| crystal | space group | system | method | ΔE vs. the undeformed cell [meV atom⁻¹] | ⟨σ∥⟩ (tension positive) [GPa] |
|---|---|---|---|---|---|
| RbAsS2 | Cc | biaxial ε∥ = -1%, (010) plane | SevenNet-0 (machine-learned potential) | 0.660 | -0.315 |